Simulation summary

GGA-PBEsol gives C incorporated on the P sublattice (CP) in Al$_{2}$NP in P3m1 (on 1 of 9 sublattice sites) (remark: doubtful) an energy of substitution of 0.50 eV. PET-MAD-S 1.6 (machine-learned potential) predicts that Cl incorporated on the S sublattice (ClS) in scandium monosulphide (ScS) in R$\bar{3}$m (+3% biaxial strain in the (111) plane, 1/16 doping) has an energy of substitution of 1.45 eV. rev-vdW-DF2 predicts that Al substituting for Si (site 2 of 6) in SnGeSi3 in R3m (1 in 18) (remark: doubtful: it includes the strain energy of another functional's geometry) has an energy of substitution of 0.07 eV. GGA-PBEsol gives Co incorporated on the Cu sublattice (CoCu) in AlCu in P4/mmm (+1.5% biaxial strain in the (001) plane, 1/16 doping) an energy of substitution of -1.39 eV. PET-OMat-S (machine-learned potential) predicts that Hf incorporated on the Ti sublattice (HfTi) (next to 3 Ge and 7 Si) in Ti$_{2}$GeSi$_{3}$ in C2 (on 1 of 12 sublattice sites) has an energy of substitution of 0.34 eV. GGA-PBE predicts that Bi incorporated on the Nb sublattice (BiNb) in HfNbCN in R3m (on 1 of 7 sublattice sites) has an energy of substitution of 6.20 eV. MS2 gives Bi incorporated on the Si sublattice (BiSi) in B20 cobalt monosilicide in P2$_{1}$3 (on 1 of 16 sublattice sites) (remark: doubtful: it includes the strain energy of another functional's geometry) an energy of substitution of 4.08 eV. GGA-PBE gives Bi substituting for As (site 2 of 2) in Ga2SbAs in Pmm2 (1 in 6) an energy of substitution of 0.76 eV.